Simulation summary

Task: estimate the RPBE at r²SCAN's lattice result for interstitial Fe neighboring interstitial H in Si-I (charge +2, Cs symmetry, local vibrational mode: the only one found about its light atoms, an asymmetric Si-H-Si stretch) (remark: further local modes may be missing; rough, as the stretch pulls hard on its neighbours).
Answer: harmonic wavenumber (64-site cell, one k-point) 1985 cm-1